## Y8GeTe4S3 (R-3m, #166)
r²SCAN+rVV10 results
L*: 64
a*: 4
CIELAB b* (+ yellow, − blue): 7
CIELAB chroma: 8

## Y2RhGa6 (P-3m1)
DFT-r2SCAN results
L*: 79
a*: 1
CIELAB b* (+ yellow, − blue): 0.00
CIELAB chroma: 1